{"compound": "ZrMoSe4", "space_group": "Pmmn", "method": "BEEF-vdW", "density of states within about 0.4 eV of the Fermi level [states/eV per atom]": 0.625}
{"compound": "RbRhTe2", "space_group": "R-3m", "method": "PET-OMat-S (machine-learned potential)", "bulk modulus [GPa]": 41}
{"compound": "Cu2InGaO4", "space_group": "Pnnm", "method": "r²SCAN", "formation energy [eV/atom]": -1.4}
{"compound": "HfNiZn2", "space_group": "F-43m", "method": "r²SCAN", "lowest optical phonon at the zone centre (negative if imaginary) [cm⁻¹]": 140.7}
{"compound": "TiCoMo", "space_group": "Imma", "method": "HSE06", "lowest optical phonon at the zone centre (negative if imaginary) [cm⁻¹]": 53.40}
{"compound": "In5N2PSbAs", "space_group": "Cm", "method": "r²SCAN", "volume [Å³/atom]": 23}
{"compound": "black orthorhombic CsPbI3", "system": "+1% biaxial strain in (001), no Poisson relaxation", "method": "HSE06", "computed band gap [eV]": 3.2}
{"compound": "RbFeSe2", "space_group": "I-4m2", "method": "PBEsol", "remark": "not the ground state", "formation energy [eV/atom]": -0.5}
{"compound": "C5N4", "space_group": "R3c", "system": "at 1 GPa", "method": "LC-ωPBE", "computed smallest direct gap [eV]": 13.40}
{"compound": "Zr3NiO", "space_group": "Cmcm", "method": "HSE06", "lowest optical phonon at the zone centre (negative if imaginary) [cm⁻¹]": 86.24}
{"compound": "RbO3", "space_group": "P21", "method": "MS1", "density of states within about 0.2 eV of the Fermi level [states/eV per atom]": 0.890}
{"compound": "2H-NbS2", "method": "HSE06+D3(BJ)", "lowest optical phonon at the zone centre (negative if imaginary) [cm⁻¹]": 44.88}